Calculated properties

compound	space group	theory	computed min. direct gap [eV]
CNa	No. 71	GW (G₀W₀@HSE06)	6.389
double perovskite Ba2ScNbO6	Fm-3m	hybrid DFT (HSE06)	4.277